Computed values

At the ωB97M-V/SMD//B3LYP-D4 with no outer waters level, the aqueous conversion of [Hf(C3H4O3)(H2O)6]²⁺ (dodecahedral, singlet, ligand bound by 1 alcohol O and 1 carboxyl O) to [Hf(C3H5O3)(OH)(H2O)5]²⁺ (dodecahedral, singlet, ligand bound by 1 alcohol OH and 1 carboxyl O, protonated at coordinated alcohol O) (balanced by liquid water; ligand, in any protonation state: L-lactate) (remark: not checked against measurements) shows a standard Gibbs energy change at 25 °C of 4.9 kJ/mol.
At the r²SCAN + transition-state theory level, a-In-Mg-O (In:Mg = 5:1) containing an H_i defect (remark: a learned potential made the glass; the activation energy is too high, to judge by measurements on In-Ga-Zn oxides) shows a standard deviation across samples of the Arrhenius activation energy of defect diffusion, charge state +1, 100 to 400 °C of 0.28 eV.
At the RPBE//rev-vdW-DF2 level, the dissociation of adsorbed SiH3N(CH3)2 into adsorbed SiH2N(CH3)2 and adsorbed H on the Si-terminated (011) surface of IrSi (b < a < c setting) precovered with 19.1 Ir per nm² (lateral cell area: 1.57 nm²) (remark: the saddle is mainly another motion than the bond's breaking) shows an ETS relative to the gas-phase reactant of -0.41 eV.
According to DFT-HSE06, oxygen vacancy in amorphous Ga–Zn–O (Ga:Zn = 5:1) (model 5 (174 atoms/cell)) (remark: a learned potential made the glass; not checked against measurements; corrected for the glass's own relaxation) has a percolation threshold energy for long-range hopping above the most stable site, charge state +2 of 1.40 eV.
At the DFT-r2SCAN level, a vacancy–In defect pair (V_Ta–In_Ta) in Ta [Im-3m, no. 229] (lowest-energy state along the hop path) (remark: a rival form or path lies close; the same calculation in PBEsol missed its lab check) shows a minimum principal component of the elastic dipole tensor (positive = expansive) of -7.5 eV, a middle principal value of the elastic dipole tensor Pij (positive = expands the crystal) of -6.3 eV and a maximum eigenvalue of the elastic dipole tensor Pij (positive = expansive) of -6.3 eV.
According to r²SCAN-D4//ωB97X-D3(BJ), the gas-phase ligand-exchange reaction AlF3 + GeH4 → AlHF2 + GeH3F (remark: not checked against measurements) has a ΔH_rxn at 298 K of 114.9 kJ/mol.
According to DD-r²SCAN, Ca on Ga's site next to a vacancy of Ga in beta-Ga2O3 [C2/m] (on the Ga site with 4 O neighbours at a mean 1.84 Å and the Ga site with 6 O neighbours at a mean 2.00 Å, net spin 2 μB at charge 0 and 1 μB at charge -1) (remark: the same atoms are lower as another defect; from an extrapolated curve; such barriers missed their lab check, and real ones can be far lower) has an electron capture barrier Eb (classical, CCD, initial charge state q = 0) of 0.45 eV.
According to DFT-r2SCAN, a Ga atom (bonded to 4 O at 1.80 to 1.90 Å) (the lower in coupling of 2 such) in amorphous Ga-Zn mixed oxide with a molar Ga-to-Zn ratio of 1:2 (melt-quench model no. 5, without defects) (remark: such values missed their lab check; a learned potential made the glass) has a ⁷¹Ga NMR quadrupolar coupling parameter C_Q of -19.9 MHz and a quadrupolar asymmetry parameter ηQ of 0.78.
According to DD-PBE0 on HSE06 geometries, Tc replacing Al (Tc_Al) in wurtzite AlN [P6_3mc, no. 186] (charge +1, spin 1/2, about Cs symmetry, nucleus: N with 1 Tc at 1.90 Å and 3 Al at 1.92 to 1.95 Å, 1.9 Å from the atom with the most spin) has an isotropic hyperfine parameter A_iso of ¹⁴N of -1.14 MHz, a dipolar hyperfine coupling T of ¹⁴N (A∥ = A_iso + 2T) of 4.02 MHz, an e²Qq/h (¹⁴N) of 0.70 MHz and a spin density integrated over the atom's Voronoi cell of 0.070 electrons.
At the r²SCAN+rVV10//rev-vdW-DF2 level, CF2C(O)CHC(CF)O adsorbed on Al/Cu-terminated η2-CuAl(001) (axes b < c < a) (remark: the same calculation in rev-vdW-DF2 missed its lab check) shows a formation energy relative to H2O(g), CH4(g), HF(g) and H2(g) of 8.15 eV.
At the RPBE + harmonic transition-state theory on rescaled r²SCAN geometries and vibrations level, interstitial F diffusion in B2 Ti1 [P6/mmm, no. 191] (easiest diffusion direction, lying in (001)) (remark: not checked against measurements; most of the impurity would be trapped at vacancies, so a measured diffusivity would be lower) shows a common logarithm of the diffusion constant in m² s⁻¹ at 100 °C of -21.2, a common logarithm of the diffusion constant in m² s⁻¹ at 400 °C of -14.6, a common logarithm of the diffusion constant in m² s⁻¹ at 800 °C of -11.5, a diffusion Ea (local Arrhenius slope, 400 °C) of 1.10 eV and a base-10 logarithm of the Arrhenius prefactor for diffusion in m²/s at 400 °C of -6.3.
At the collision-limit rate theory on PBE0-D3(BJ)//ωB97X-D3(BJ) level, the protonolysis reaction Al(NH2)Cl2(g) + NH3(g) → Al(NH2)2Cl(g) + HCl(g) (remark: the same calculation in ωB97M-V missed its lab check on rates; no saddle was found, and the real rate may be far lower; the pair may be trapped as a complex) shows an upper limit to log₁₀ k at 100 °C (high-pressure limit, k in cm³ molecule⁻¹ s⁻¹) of -18.9, an upper limit to log₁₀ k at 200 °C (high-pressure limit, k in cm³ molecule⁻¹ s⁻¹) of -16.8, an upper limit to log₁₀ k at 300 °C (high-pressure limit, k in cm³ molecule⁻¹ s⁻¹) of -15.4 and an upper limit to log₁₀ k at 400 °C (high-pressure limit, k in cm³ molecule⁻¹ s⁻¹) of -14.4.
At the rev-vdW-DF2//r²SCAN+rVV10 level, the etch step (*Si)3Si(OH) + HF(g) → (*Si)2SiF(OH) + *SiH (HF breaking the Si-Si back bond) on OH-passivated Si(111) with one OH per outermost Si atom (1.15 nm² slab model) (remark: not checked against measurements) shows an E_ads = E(surface + reactant) − E(surface) − E(reactant) of -0.78 eV and a relative energy of the product (separated reactants = 0) of -0.68 eV.
At the DFT-PBEsol level, a vacancy–N defect pair (V_Si–N_i) in La1 Si2 [I4_1/amd, no. 141] (in a hole beside the vacant site) (remark: not checked against measurements) shows an E_f − E_f,min for N sites, La-rich limit bounded by zero native defect formation energy of 0.00 eV, an E_f − E_f,min for N sites, Si-rich limit bounded by zero native defect formation energy of 0.99 eV and an E_f − E_f,min for N sites at mid-range chemical potentials of 0.26 eV.
At the r²SCAN on HSE06 geometries level, a H–Y defect pair (H_i–Y_Zr) in m-ZrO2 (charge -1, spin 1/2, about C1 symmetry, nucleus: Zr with 7 O at 2.14 to 2.26 Å and 1 H at 2.35 Å, with the most spin) (remark: not checked against measurements; this charge is never the stable one; the sign means little, as η is near 1) shows an e²qQ/h (⁹¹Zr) of 8.16 MHz.
According to DFT-PBEsol, interstitial Pd diffusion in Hf1 O4 Si1 [I4_1/amd, no. 141] (path: the lowest for long-range travel along one line, charge 0) (remark: not checked against measurements) has a ΔP_min, lowest principal value of the transition-state elastic dipole tensor less the orientational average of the ground-state one (P > 0 for expansion) of -3.3 eV, an intermediate principal component of the activation elastic dipole, saddle point minus orientation-averaged ground state (positive if it expands the crystal) of -1.5 eV and a highest principal value of the activation elastic dipole tensor (saddle point minus orientation-averaged ground state, positive for expansion) of 2.3 eV.
At the DFT-r2SCAN level, an O atom (bonded to 2 In and 2 Ga; 3.39 Å from the defect) at an O vacancy holding two H (charge +2; as one H on metal and a hydroxyl; the missing O was bonded to 4 In; nearest metals In at 2.1 Å, In at 2.5 Å, In at 2.6 Å, In at 3.1 Å and In at 3.7 Å) in amorphous In-Ga-Zn-O (In:Ga:Zn = 3:1:1) (remark: such values missed their lab check; a learned potential made the glass; the sign means little, as η is near 1) shows an oxygen-17 quadrupolar coupling C_Q of -1.23 MHz and a quadrupolar asymmetry parameter ηQ of 0.96.
According to B3LYP-D4/C-PCM, the Si-O bond-breaking step in wet etching of low-k SiCOH (modeled by the Si(CH3)(OH)2-OSiH3 cluster) by H3PO4 in water (4 extra explicit H2O, [etchant] = 1 M, associative pathway) (remark: this method missed its lab check) has a free energy rise between the two structures that determine the ωB97M-V barrier (25 °C) of 73.8 kJ/mol.
According to r²SCAN + T-matrix, Ge replacing B (Ge_B) in B1 N1 [F-43m, no. 216] (defect charge of +1) (remark: not checked against measurements; the defect's scattering is probably a little low; a charged defect's resonance can depend on the cell's size) has a lowest phonon resonance frequency (sharp or broad resonance) in the scattering phase shifts of 7.9 THz.
According to DFT-r2SCAN, interstitial oxygen near the interface between amorphous HfO2 and the underlying amorphous InGaZn4O7 (distance 1.6 Å into a-HfO2 from interface 2, bonding: 1 O (q = +2), 1 Hf + 1 In + 2 Zn (q = -2)) (remark: one site in one model; a metastable level in HSE06; the glass itself may hold the carrier; the defect moves or rebonds away from this site; its depth differs with its charge; the same calculation in HSE06 missed its lab check) has a trap energy ET − EV for the +1/-2 transition, with respect to the a-InGaZn4O7 valence band of 1.00 eV.
At the HSE06-D3(BJ)//r²SCAN+rVV10 level, the etch step HF(g) → F (on 1 Y) + H (on 1 O) (HF splitting its H-F bond, starting over Y and O) on fluorinated bixbyite Y2O3(111) with 9.3 F/nm² (A = 1.94 nm² per surface cell) (remark: not checked against measurements; the surface has many forms, and lower ones may exist) shows an E_ads of the reactant prior to reaction (more negative = stronger binding) of -0.70 eV and an energy of reaction, separated reactants to product of -1.52 eV.
According to r²SCAN on r²SCAN+rVV10 geometries, a surface Mo atom (bonded to H and 10 Mo, and to C and Ru of the adsorbate; 0.1 Å above the adsorbate-free surface's top heavy atom) beside intact adsorbed (benzene)(1,3-cyclohexadiene)ruthenium on pristine molybdenum (110) substrate (adsorbed at a surface density of 0.89 × 10¹⁴ per cm²) (remark: partly dissociated, with a bond stretched by over 18%) has a net Bader charge of the molybdenum atom in the ground state of 0.18 e and a Bader charge on core-ionised Mo, counting the hole's positive charge of -0.26 e.
At the DFT-HSE06 level, interstitial H in the near-interface region of a pseudomorphic In0.5Ga0.5P/GaAs(001) heterostructure (distance from interface 1 4.2 Å into GaAs, charge +1 structure bonded to 1 As + 1 Ga, charge -1 structure bonded to 1 Ga) (remark: one site in one model; a metastable level; its depth differs with its charge; this method missed its lab check; includes rebonding) shows a mass-weighted displacement ΔQ between charge states 0 and -1 of 9.9 amu^½ Å.
At the PBEsol + harmonic transition-state theory on rescaled r²SCAN geometries and vibrations level, interstitial P diffusion in Nb1 Si2 [P6_222, no. 180] (via kick-out of Si by P, along the slowest diffusion direction, in the (001) plane) (remark: not checked against measurements; one saddle of the network is mostly a move of host atoms, with an assumed prefactor; most of the impurity would be trapped at vacancies, so a measured diffusivity would be lower) shows a common logarithm of the diffusion constant in m² s⁻¹ at 100 °C of -16.0, a common logarithm of the diffusion constant in m² s⁻¹ at 400 °C of -11.7, a common logarithm of the diffusion constant in m² s⁻¹ at 800 °C of -9.7, a diffusion Ea (local Arrhenius slope, 400 °C) of 0.71 eV and a base-10 logarithm of the Arrhenius prefactor for diffusion in m²/s at 400 °C of -6.4.